1. LiLuSTe in P3m1, (11-20) surface, 10.2 Å film: GGA-PBEsol ionization energy 5.04 eV
2. AgAl2Ni3Ti6 in I4mm, #107: EAM (force field) isotropic aggregate VS 2.398 km s⁻¹, Debye temperature ΘD from the average sound velocity 319.0 K
3. Ag4Ga3InZn4 in P3m1, #156: GGA-PBEsol density 8.492 g/cm³, mean nearest-neighbor separation 2.725 Å, cell parameter a 5.915 Å, lattice constant c 6.562 Å, mean separation ⟨d⟩ between gallium and its 12 closest neighbors 2.876 Å, mean separation ⟨d⟩ between indium and its 12 closest neighbors 2.911 Å
4. Ga2Sr5 in C2/c, #15, (001) surface, 8.1 Å thick: r²SCAN+SOC electronic density of states near the Fermi level (within about 0.2 eV) 1.084 states/eV per atom